formula, space group, method, remark, energy of mixing from HfSnO4 and HfSiO4 in the Pmn21 structure [meV/atom]
Hf2SnSiO8, Pm, MACE-MPA-0+D3(BJ) (machine-learned potential), doubtful: the cell and its end members may not have kept one structure, 28.69